r2SCAN run on Cs3Rb3TeSe5 (space group P31m), 1 + 1 superlattice (remark: doubtful) finished: harmonic average of the effective mass of holes over crystal directions = 2.091 m0